Simulation summary

With r2SCAN ΔSCF, we obtain for an In atom (with a share of the trapped electrons; neighbours O at 2.12, 2.15, 2.18 and 2.44 Å; nearest metal In at 2.84 Å; 4.49 Å from the defect) at interstitial H (charge -1; as a hydroxyl; nearest metals Ga at 2.3 Å, Ga at 2.3 Å, Zn at 2.8 Å, Zn at 3.0 Å and In at 3.0 Å) in amorphous phase of In-Ga-Zn-O with 1:2:1 cation stoichiometry (remark: not checked against measurements; a learned potential made the glass; metals trap two of the electrons, and in HSE06 such forms are almost never as stable as charge +1; includes a lasting rearrangement of the glass; without the cell's charged background, about 0.2 eV higher per unit of positive charge) an In 3d chemical shift in binding energy, referenced to the average of all In sites in the defect-free film of -0.28 eV.
Calculations on a metal with a share of the trapped electrons at an O vacancy holding one H (charge -1; with two electrons trapped on metals) in amorphous In-Ga mixed oxide with a molar In-to-Ga ratio of 2:1 with LAK ΔSCF on r2SCAN geometries (remark: not checked against measurements; a learned potential made the glass; without the cell's charged background, about 0.2 eV higher per unit of positive charge; most sites may ionize in a larger cell; some sites aren't minima in HSE06; some sites include a lasting rearrangement of the glass; most sites are probably less stable than at charge +1) yield an In 3d XPS binding-energy shift from the element's average in the defect-free film (lowest of 26 sites occupied by In) of -0.76 eV, an In 3d BE shift vs. the defect-free film's In mean (highest of 26 sites occupied by In) of -0.09 eV, an In 3d ⟨ΔEb⟩ over the 3 sites with bonds to 3 O (zero at the mean In binding energy of the film without defects) of -0.54 eV, a mean In 3d binding-energy shift of the 3 sites coordinated by 3 O and 1 H, referenced to the mean for In in the defect-free film of -0.19 eV, an In 3d ⟨ΔEb⟩ over the 13 sites with bonds to 4 O (zero at the mean In binding energy of the film without defects) of -0.45 eV and an In 3d ⟨ΔEb⟩ over the 4 sites with bonds to 5 O (zero at the mean In binding energy of the film without defects) of -0.47 eV.
Calculations on an In atom (neighbours O at 2.09, 2.11, 2.25 and 2.35 Å; H at 1.73 Å; nearest metal In at 3.15 Å; 1.73 Å from the defect) at an O vacancy with one H 2.5 Å away (charge -1; as H on metal; the missing O was bonded to 3 In; the metals nearest to the vacant site are In at 1.6 Å, In at 1.9 Å, In at 2.2 Å, Ga at 3.2 Å and In at 3.5 Å) in amorphous In-Ga mixed oxide with a molar In-to-Ga ratio of 1:1 with r2SCAN ΔSCF (remark: not checked against measurements; a learned potential made the glass; metals trap two of the electrons, and in HSE06 such forms are almost never as stable as charge +1; without the cell's charged background, about 0.2 eV higher per unit of positive charge) yield an In 3d chemical shift in binding energy, referenced to the average of all In sites in the defect-free film of -0.29 eV.
Calculations on an In atom (with a share of the trapped electrons; neighbours O at 2.12, 2.14 and 2.16 Å; nearest metal Zn at 2.54 Å; 2.86 Å from the defect) at interstitial H (charge -1; as a hydroxyl; nearest metals Zn at 2.3 Å, In at 2.6 Å, Ga at 2.8 Å, In at 2.9 Å and Zn at 3.0 Å) in amorphous phase of In-Ga-Zn-O with 5:1:3 cation stoichiometry with HSE06 ΔSCF on r2SCAN geometries (remark: not checked against measurements; a learned potential made the glass; it may ionize in a larger cell; metals trap two of the electrons, and in HSE06 such forms are almost never as stable as charge +1; without the cell's charged background, about 0.2 eV higher per unit of positive charge) yield an In 3d chemical shift in binding energy, referenced to the average of all In sites in the defect-free film of -0.55 eV.
With r2SCAN ΔSCF, we obtain for an In atom (with a share of the trapped electrons; neighbours O at 2.17 and 2.18 Å; nearest metal In at 3.08 Å; 2.49 Å from the defect) at an O vacancy holding one H (charge -1; as H on metal; the missing O was bonded to 2 In and 1 Ga; nearest metals Ga at 1.6 Å, In at 2.4 Å, In at 2.5 Å, Ga at 3.2 Å and Ga at 3.4 Å) in amorphous In-Ga mixed oxide with a molar In-to-Ga ratio of 1:2 (remark: not checked against measurements; a learned potential made the glass; metals trap two of the electrons, and in HSE06 such forms are almost never as stable as charge +1; includes a lasting rearrangement of the glass; without the cell's charged background, about 0.2 eV higher per unit of positive charge) an In 3d chemical shift in binding energy, referenced to the average of all In sites in the defect-free film of -0.33 eV.
Calculations on an In atom (neighbours O at 2.07, 2.07, 2.12, 2.13 and 2.19 Å; nearest metal Zn at 2.92 Å; 2.51 Å from the defect) at interstitial H (charge +1; as a hydroxyl; nearest metals Ga at 2.5 Å, In at 2.5 Å, Ga at 2.8 Å, Zn at 2.9 Å and In at 2.9 Å) in amorphous phase of In-Ga-Zn-O with 2:1:3 cation stoichiometry with r2SCAN ΔSCF (remark: not checked against measurements; a learned potential made the glass; without the cell's charged background, about 0.2 eV higher per unit of positive charge) yield an In 3d chemical shift in binding energy, referenced to the average of all In sites in the defect-free film of 0.11 eV.
Calculations on an In atom (with a share of the trapped electrons; neighbours O at 2.10, 2.10 and 2.34 Å; H at 2.39 Å; nearest metal In at 2.78 Å; 1.41 Å from the defect) at an O vacancy holding one H (charge -1; as H on metal; the missing O was bonded to 2 In and 1 Zn; nearest metals In at 1.4 Å, In at 2.0 Å, Zn at 3.1 Å, Zn at 3.2 Å and In at 3.7 Å) in amorphous In-Zn mixed oxide with a molar In-to-Zn ratio of 2:1 with LAK ΔSCF on r2SCAN geometries (remark: not checked against measurements; a learned potential made the glass; metals trap two of the electrons, and in HSE06 such forms are almost never as stable as charge +1; includes a lasting rearrangement of the glass; without the cell's charged background, about 0.2 eV higher per unit of positive charge) yield an In 3d chemical shift in binding energy, referenced to the average of all In sites in the defect-free film of 0.09 eV.
Calculations on an In atom (with a share of the trapped electrons; neighbours O at 2.07, 2.18, 2.23 and 2.50 Å; nearest metal Ga at 2.60 Å; 3.67 Å from the defect) at interstitial H (charge -1; as a hydroxyl; nearest metals Ga at 2.6 Å, In at 2.7 Å, Ga at 2.8 Å, Ga at 2.9 Å and Ga at 3.2 Å) in amorphous In-Ga mixed oxide with a molar In-to-Ga ratio of 1:5 with LAK ΔSCF on r2SCAN geometries (remark: not checked against measurements; a learned potential made the glass; metals trap two of the electrons, and in HSE06 such forms are almost never as stable as charge +1; includes a lasting rearrangement of the glass; without the cell's charged background, about 0.2 eV higher per unit of positive charge) yield an In 3d chemical shift in binding energy, referenced to the average of all In sites in the defect-free film of -0.37 eV.
With r2SCAN ΔSCF, we obtain for an In atom (neighbours O at 2.04, 2.04, 2.07, 2.33 and 2.48 Å; nearest metal In at 3.25 Å; 2.59 Å from the defect) at an O vacancy (charge +2; the missing O was bonded to 4 In; nearest metals In at 2.0 Å, In at 2.6 Å, In at 2.6 Å, In at 2.7 Å and In at 3.6 Å) in amorphous In-Ga-Zn oxide (In:Ga:Zn = 4:1:1) (remark: not checked against measurements; a learned potential made the glass; includes a lasting rearrangement of the glass; without the cell's charged background, about 0.2 eV higher per unit of positive charge) an In 3d chemical shift in binding energy, referenced to the average of all In sites in the defect-free film of 0.47 eV.
Calculations on substitutional Si on the Ga site paired with the As vacancy (Si_Ga–V_As) in CuAu-I ordered In0.5Ga0.5As (P-4m2) (In and Ga in alternate (001) planes (the real alloy is mostly random), charge 0, atom: In with 3 As at 2.69 to 2.76 Å and 1 In at 2.95 Å, 2.1 Å from the defect) with PBEsol ΔSCF on r2SCAN geometries (remark: such values missed their lab check, which had only other elements; one k-point can split like atoms by about 0.3 eV; less sure, as charge may have moved towards the hole) yield an In 3d BE shift vs. pristine crystal of -0.13 eV.
With PBEsol ΔSCF on HSE06 geometries, we obtain for an In atom (bonded to 4 O at 2.06 to 2.22 Å and 1 N at 2.16 Å; bonded to the added N; 6.4 Å into the amorphous In3GaZn2O8 from the interface) at an O vacancy with added N (charge -1; 6.8 Å into the amorphous In3GaZn2O8 from the interface) in a stack of all-amorphous Al2O3-on-In3GaZn2O8 stack (remark: atoms' shifts narrowly missed their lab check; one small model of the interface; includes a wider rearrangement of the stack) an In 3d core-electron binding energy shift (ΔCEBE), zeroed at the interior average of the amorphous In3GaZn2O8 film without the defect of -0.53 eV, an In 3d initial-state shift with respect to the average binding energy in the interior of the amorphous In3GaZn2O8 without the defect of -0.43 eV and an In 3d CLS, screening part (ref. mean line inside defect-free a-In3GaZn2O8) of -0.10 eV.
With HSE06 ΔSCF on r2SCAN geometries, we obtain for an In atom (with a share of the trapped electrons; neighbours O at 2.15, 2.18, 2.26, 2.28 and 2.41 Å; nearest metal In at 2.98 Å; 2.29 Å from the defect) at an O vacancy holding one H (charge -1; as H on metal; the missing O was bonded to 3 In and 1 Zn; nearest metals In at 1.8 Å, In at 2.2 Å, Zn at 2.2 Å, In at 2.3 Å and Zn at 3.7 Å) in amorphous In-Ga-Zn oxide (In:Ga:Zn = 2:1:2) (remark: not checked against measurements; a learned potential made the glass; it may ionize in a larger cell; metals trap two of the electrons, and in HSE06 such forms are almost never as stable as charge +1; without the cell's charged background, about 0.2 eV higher per unit of positive charge) an In 3d chemical shift in binding energy, referenced to the average of all In sites in the defect-free film of -0.35 eV.
With LAK ΔSCF on r2SCAN geometries, we obtain for an In atom (neighbours O at 2.07, 2.11, 2.11, 2.18 and 2.31 Å; nearest metal In at 3.27 Å; 2.18 Å from the defect) at an O vacancy (charge +2; the missing O was bonded to 3 In and 1 Zn; nearest metals In at 2.2 Å, In at 2.4 Å, In at 2.4 Å, Zn at 2.9 Å and Ga at 3.5 Å) in amorphous phase of In-Ga-Zn-O with 2:1:1 cation stoichiometry (remark: not checked against measurements; a learned potential made the glass; includes a lasting rearrangement of the glass; without the cell's charged background, about 0.2 eV higher per unit of positive charge) an In 3d chemical shift in binding energy, referenced to the average of all In sites in the defect-free film of 0.31 eV.
With r2SCAN ΔSCF, we obtain for an In atom (with a share of the trapped electrons; neighbours O at 2.11, 2.21, 2.23, 2.37 and 2.38 Å; nearest metal In at 2.80 Å; 4.42 Å from the defect) at an O vacancy holding one H (charge -1; as H on metal; the missing O was bonded to 3 In and 1 Ga; nearest metals Ga at 2.0 Å, In at 2.3 Å, In at 2.3 Å, In at 2.4 Å and Ga at 2.8 Å) in amorphous phase of In-Ga-Zn-O with 2:3:1 cation stoichiometry (remark: not checked against measurements; a learned potential made the glass; it may ionize in a larger cell; metals trap two of the electrons, and in HSE06 such forms are almost never as stable as charge +1; includes a lasting rearrangement of the glass; without the cell's charged background, about 0.2 eV higher per unit of positive charge) an In 3d chemical shift in binding energy, referenced to the average of all In sites in the defect-free film of -0.71 eV.
With r2SCAN ΔSCF, we obtain for an In atom (neighbours O at 2.04, 2.08, 2.09 and 2.16 Å; nearest metal Zn at 3.06 Å; 2.76 Å from the defect) at interstitial H (charge +1; as a hydroxyl; nearest metals In at 2.6 Å, In at 2.6 Å, In at 2.8 Å, Zn at 2.9 Å and Zn at 3.1 Å) in amorphous In-Zn mixed oxide with a molar In-to-Zn ratio of 1:1 (remark: not checked against measurements; a learned potential made the glass; without the cell's charged background, about 0.2 eV higher per unit of positive charge) an In 3d chemical shift in binding energy, referenced to the average of all In sites in the defect-free film of 0.49 eV.
With LAK ΔSCF on r2SCAN geometries, we obtain for the metal atom (of those within 4 Å) whose 1s level changes most at interstitial H (charge +1) in a-InGaZnO4 at a low density of 5.24 g/cm³ (remark: not checked against measurements; a learned potential made the glass; without the cell's charged background, about 0.2 eV higher per unit of positive charge; most sites include a lasting rearrangement of the glass) a mean In 3d core-level binding-energy shift over 7 In sites (relative to the In mean in the defect-free film) of 0.23 eV, an In 3d XPS binding-energy shift from the element's average in the defect-free film (lowest of 7 sites occupied by In) of -0.09 eV and an In 3d BE shift vs. the defect-free film's In mean (highest of 7 sites occupied by In) of 0.67 eV.